DFT results

LiMg3CoO5 [R3m] by r2SCAN+rVV10 => net magnetic moment 0.00 μB per atom
Mo2WRb2O10 [P212121, orthorhombic] by r2SCAN meta-GGA => net magnetic moment 0.00 μB per atom